DFT results

Br6CsPb2Rb (#31) by DFT-PBEsol → average high-frequency dielectric constant 4.118, polarization-averaged long-wavelength refractive index 2.029
CsNO3 (R32) by MS-B86bl → electron effective mass 2.22 m₀